DFT results

Calculations on NbIr (space group P2/m) with PBEsol yield an E_f of -0.51 eV atom⁻¹.

Calculations on CaMgRh₂N₂ (space group P4/mmm) with PBEsol (remark: doubtful: the cell and its end members may not have kept one structure) yield a mixing energy relative to CaRhN and MgRhN in the P4/mmm structure of 77.94 meV atom⁻¹.

Calculations on MgHgGe₂As₄ (space group I-4) (+1.2% uniaxial strain along [001]) with PET-OMAD-S (machine-learned potential) (remark: without LO-TO splitting) yield a highest Γ-point phonon frequency of 287 cm⁻¹.

With r2SCAN-L, we obtain for SrLa (space group P-3m1) a volume of 45.5 Å³/atom.